Calculated properties

Ba<sub>3</sub>MnSb<sub>2</sub>O<sub>9</sub> [P-3m1]; r2SCAN+U; square root of the c-axis mean-square displacement (MSD) of O at 298 K 0.091 Å; O RMS displacement ⊥ c at 298 K 0.090 Å
BaNp(PO<sub>4</sub>)<sub>2</sub> [C2/c]; DFT-r2SCAN; Ba a-axis RMS displacement at 298 K 0.086 Å; rms displacement of Ba along the b axis at 298 K 0.121 Å; square root of the c-axis mean-square displacement (MSD) of Ba at 298 K 0.123 Å; Np a-axis RMS displacement at 298 K 0.076 Å; rms displacement of Np along the b axis at 298 K 0.070 Å; square root of the c-axis mean-square displacement (MSD) of Np at 298 K 0.077 Å
KCr3(SO4)2(OH)6 [R-3m]; r2SCAN+U; square root of the c-axis mean-square displacement (MSD) of S at 298 K 0.066 Å; S RMS displacement ⊥ c at 298 K 0.077 Å; square root of the c-axis mean-square displacement (MSD) of O at 298 K 0.094 Å; O RMS displacement ⊥ c at 298 K 0.095 Å
SrMg<sub>2</sub>V<sub>2</sub>O<sub>8</sub> [I4<sub>1</sub>cd]; DFT-r2SCAN; square root of the c-axis mean-square displacement (MSD) of O at 298 K 0.092 Å; O RMS displacement ⊥ c at 298 K 0.091 Å
SrMgSbF [P4/nmm]; DFT-r2SCAN; square root of the c-axis mean-square displacement (MSD) of Sr at 298 K 0.119 Å; Sr RMS displacement ⊥ c at 298 K 0.105 Å; square root of the c-axis mean-square displacement (MSD) of Mg at 298 K 0.124 Å; Mg RMS displacement ⊥ c at 298 K 0.099 Å; square root of the c-axis mean-square displacement (MSD) of Sb at 298 K 0.102 Å; Sb RMS displacement ⊥ c at 298 K 0.097 Å
Ba<sub>5</sub>PN<sub>5</sub> [C2/m]; DFT-r2SCAN; N a-axis RMS displacement at 298 K 0.100 Å; rms displacement of N along the b axis at 298 K 0.112 Å; square root of the c-axis mean-square displacement (MSD) of N at 298 K 0.118 Å
karrooite (magnesium dititanate) [Cmcm]; DFT-r2SCAN; O a-axis RMS displacement at 298 K 0.088 Å; rms displacement of O along the b axis at 298 K 0.073 Å; square root of the c-axis mean-square displacement (MSD) of O at 298 K 0.073 Å
RbAuTe [Pmma]; r2SCAN+rVV10; Rb a-axis RMS displacement at 298 K 0.168 Å; rms displacement of Rb along the b axis at 298 K 0.158 Å; square root of the c-axis mean-square displacement (MSD) of Rb at 298 K 0.184 Å; Au a-axis RMS displacement at 298 K 0.127 Å; rms displacement of Au along the b axis at 298 K 0.170 Å; square root of the c-axis mean-square displacement (MSD) of Au at 298 K 0.147 Å
BaSrSn [Pnma]; DFT-r2SCAN; Ba a-axis RMS displacement at 298 K 0.133 Å; rms displacement of Ba along the b axis at 298 K 0.146 Å; square root of the c-axis mean-square displacement (MSD) of Ba at 298 K 0.137 Å; Sr a-axis RMS displacement at 298 K 0.136 Å; rms displacement of Sr along the b axis at 298 K 0.118 Å; square root of the c-axis mean-square displacement (MSD) of Sr at 298 K 0.121 Å
Sr<sub>2</sub>ZnMnO<sub>2</sub>S<sub>2</sub> [P3m1]; DFT-r2SCAN; square root of the c-axis mean-square displacement (MSD) of Sr at 298 K 0.115 Å; Sr RMS displacement ⊥ c at 298 K 0.088 Å; square root of the c-axis mean-square displacement (MSD) of Zn at 298 K 0.093 Å; Zn RMS displacement ⊥ c at 298 K 0.112 Å; square root of the c-axis mean-square displacement (MSD) of Mn at 298 K 0.093 Å; Mn RMS displacement ⊥ c at 298 K 0.109 Å
YAlS<sub>3</sub> [Pnma]; DFT-r2SCAN; Y a-axis RMS displacement at 298 K 0.079 Å; rms displacement of Y along the b axis at 298 K 0.099 Å; square root of the c-axis mean-square displacement (MSD) of Y at 298 K 0.094 Å; Al a-axis RMS displacement at 298 K 0.098 Å; rms displacement of Al along the b axis at 298 K 0.085 Å; square root of the c-axis mean-square displacement (MSD) of Al at 298 K 0.091 Å
Ba<sub>7</sub>Sc(BO<sub>3</sub>)<sub>6</sub> [R-3]; DFT-r2SCAN; square root of the c-axis mean-square displacement (MSD) of O at 298 K 0.106 Å; O RMS displacement ⊥ c at 298 K 0.116 Å
Mg<sub>2</sub>MnSc<sub>2</sub>S<sub>6</sub> [C2/m]; DFT-r2SCAN; Sc a-axis RMS displacement at 298 K 0.083 Å; rms displacement of Sc along the b axis at 298 K 0.085 Å; square root of the c-axis mean-square displacement (MSD) of Sc at 298 K 0.091 Å; S a-axis RMS displacement at 298 K 0.084 Å; rms displacement of S along the b axis at 298 K 0.086 Å; square root of the c-axis mean-square displacement (MSD) of S at 298 K 0.084 Å
NdZnSbO [P4/nmm]; DFT-r2SCAN; square root of the c-axis mean-square displacement (MSD) of O at 298 K 0.099 Å; O RMS displacement ⊥ c at 298 K 0.082 Å
Sc<sub>3</sub>AlO<sub>6</sub> [R-3]; DFT-r2SCAN; square root of the c-axis mean-square displacement (MSD) of Sc at 298 K 0.061 Å; Sc RMS displacement ⊥ c at 298 K 0.058 Å; square root of the c-axis mean-square displacement (MSD) of Al at 298 K 0.061 Å; Al RMS displacement ⊥ c at 298 K 0.058 Å; square root of the c-axis mean-square displacement (MSD) of O at 298 K 0.070 Å; O RMS displacement ⊥ c at 298 K 0.066 Å
cesium tetrachloroaurate [C2/c]; r2SCAN+rVV10; Cs a-axis RMS displacement at 298 K 0.234 Å; rms displacement of Cs along the b axis at 298 K 0.179 Å; square root of the c-axis mean-square displacement (MSD) of Cs at 298 K 0.201 Å; Au a-axis RMS displacement at 298 K 0.181 Å; rms displacement of Au along the b axis at 298 K 0.155 Å; square root of the c-axis mean-square displacement (MSD) of Au at 298 K 0.157 Å
CaPt<sub>3</sub>P [P4/nmm]; DFT-r2SCAN; square root of the c-axis mean-square displacement (MSD) of Ca at 298 K 0.130 Å; Ca RMS displacement ⊥ c at 298 K 0.088 Å; square root of the c-axis mean-square displacement (MSD) of Pt at 298 K 0.075 Å; Pt RMS displacement ⊥ c at 298 K 0.092 Å; square root of the c-axis mean-square displacement (MSD) of P at 298 K 0.066 Å; P RMS displacement ⊥ c at 298 K 0.076 Å
KIn(CO<sub>3</sub>)<sub>2</sub> [R-3]; DFT-r2SCAN; square root of the c-axis mean-square displacement (MSD) of K at 298 K 0.113 Å; K RMS displacement ⊥ c at 298 K 0.131 Å; square root of the c-axis mean-square displacement (MSD) of In at 298 K 0.111 Å; In RMS displacement ⊥ c at 298 K 0.082 Å; square root of the c-axis mean-square displacement (MSD) of C at 298 K 0.111 Å; C RMS displacement ⊥ c at 298 K 0.089 Å
CoGa<sub>2</sub>Se<sub>4</sub> [I-4]; DFT-r2SCAN; square root of the c-axis mean-square displacement (MSD) of Co at 298 K 0.104 Å; Co RMS displacement ⊥ c at 298 K 0.099 Å; square root of the c-axis mean-square displacement (MSD) of Ga at 298 K 0.098 Å; Ga RMS displacement ⊥ c at 298 K 0.102 Å; square root of the c-axis mean-square displacement (MSD) of Se at 298 K 0.100 Å; Se RMS displacement ⊥ c at 298 K 0.099 Å
silicon ditelluride [P2<sub>1</sub>/c]; r2SCAN+rVV10; Si a-axis RMS displacement at 298 K 0.150 Å; rms displacement of Si along the b axis at 298 K 0.134 Å; square root of the c-axis mean-square displacement (MSD) of Si at 298 K 0.126 Å; Te a-axis RMS displacement at 298 K 0.159 Å; rms displacement of Te along the b axis at 298 K 0.142 Å; square root of the c-axis mean-square displacement (MSD) of Te at 298 K 0.148 Å
CoVO<sub>4</sub> [Cmcm]; r2SCAN+U; Co a-axis RMS displacement at 298 K 0.054 Å; rms displacement of Co along the b axis at 298 K 0.058 Å; square root of the c-axis mean-square displacement (MSD) of Co at 298 K 0.053 Å; V a-axis RMS displacement at 298 K 0.054 Å; rms displacement of V along the b axis at 298 K 0.056 Å; square root of the c-axis mean-square displacement (MSD) of V at 298 K 0.064 Å
TiCoP [Pnma]; DFT-r2SCAN; Ti a-axis RMS displacement at 298 K 0.056 Å; rms displacement of Ti along the b axis at 298 K 0.061 Å; square root of the c-axis mean-square displacement (MSD) of Ti at 298 K 0.055 Å; Co a-axis RMS displacement at 298 K 0.056 Å; rms displacement of Co along the b axis at 298 K 0.056 Å; square root of the c-axis mean-square displacement (MSD) of Co at 298 K 0.057 Å
Ba<sub>2</sub>Zn<sub>2</sub>SbAsF<sub>2</sub> [P4mm]; DFT-r2SCAN; square root of the c-axis mean-square displacement (MSD) of As at 298 K 0.109 Å; As RMS displacement ⊥ c at 298 K 0.107 Å; square root of the c-axis mean-square displacement (MSD) of F at 298 K 0.126 Å; F RMS displacement ⊥ c at 298 K 0.112 Å
Au<sub>2</sub>SeS [Cm]; r2SCAN+rVV10; S a-axis RMS displacement at 298 K 0.131 Å; rms displacement of S along the b axis at 298 K 0.107 Å; square root of the c-axis mean-square displacement (MSD) of S at 298 K 0.118 Å
CrVAsO6 [P42nm]; r2SCAN+U; square root of the c-axis mean-square displacement (MSD) of Cr at 298 K 0.048 Å; Cr RMS displacement ⊥ c at 298 K 0.051 Å; square root of the c-axis mean-square displacement (MSD) of V at 298 K 0.049 Å; V RMS displacement ⊥ c at 298 K 0.056 Å; square root of the c-axis mean-square displacement (MSD) of As at 298 K 0.047 Å; As RMS displacement ⊥ c at 298 K 0.050 Å
LiMgAsO4 [Pnma]; DFT-r2SCAN; As a-axis RMS displacement at 298 K 0.066 Å; rms displacement of As along the b axis at 298 K 0.069 Å; square root of the c-axis mean-square displacement (MSD) of As at 298 K 0.061 Å; O a-axis RMS displacement at 298 K 0.088 Å; rms displacement of O along the b axis at 298 K 0.089 Å; square root of the c-axis mean-square displacement (MSD) of O at 298 K 0.079 Å
lithium zinc thiophosphate [I-4]; DFT-r2SCAN; square root of the c-axis mean-square displacement (MSD) of Li at 298 K 0.176 Å; Li RMS displacement ⊥ c at 298 K 0.138 Å; square root of the c-axis mean-square displacement (MSD) of Zn at 298 K 0.126 Å; Zn RMS displacement ⊥ c at 298 K 0.116 Å; square root of the c-axis mean-square displacement (MSD) of P at 298 K 0.099 Å; P RMS displacement ⊥ c at 298 K 0.099 Å
phenacite (beryllium silicate); DFT-r2SCAN; square root of the c-axis mean-square displacement (MSD) of Be at 298 K 0.066 Å; Be RMS displacement ⊥ c at 298 K 0.070 Å; square root of the c-axis mean-square displacement (MSD) of Si at 298 K 0.051 Å; Si RMS displacement ⊥ c at 298 K 0.055 Å; square root of the c-axis mean-square displacement (MSD) of O at 298 K 0.061 Å; O RMS displacement ⊥ c at 298 K 0.067 Å
BaVTeO6 [P-31c]; DFT-r2SCAN; square root of the c-axis mean-square displacement (MSD) of O at 298 K 0.100 Å; O RMS displacement ⊥ c at 298 K 0.097 Å
CaTi<sub>4</sub>(AsO<sub>4</sub>)<sub>6</sub> [R-3]; DFT-r2SCAN; square root of the c-axis mean-square displacement (MSD) of O at 298 K 0.117 Å; O RMS displacement ⊥ c at 298 K 0.110 Å
Sr<sub>2</sub>CuRhO<sub>5</sub> [Cmc2<sub>1</sub>]; DFT-r2SCAN; Rh a-axis RMS displacement at 298 K 0.057 Å; rms displacement of Rh along the b axis at 298 K 0.078 Å; square root of the c-axis mean-square displacement (MSD) of Rh at 298 K 0.063 Å; O a-axis RMS displacement at 298 K 0.079 Å; rms displacement of O along the b axis at 298 K 0.094 Å; square root of the c-axis mean-square displacement (MSD) of O at 298 K 0.096 Å
BaMn<sub>3</sub>(P<sub>2</sub>O<sub>7</sub>)<sub>2</sub> [P2<sub>1</sub>/c]; r2SCAN+U; P a-axis RMS displacement at 298 K 0.072 Å; rms displacement of P along the b axis at 298 K 0.078 Å; square root of the c-axis mean-square displacement (MSD) of P at 298 K 0.069 Å; O a-axis RMS displacement at 298 K 0.094 Å; rms displacement of O along the b axis at 298 K 0.098 Å; square root of the c-axis mean-square displacement (MSD) of O at 298 K 0.094 Å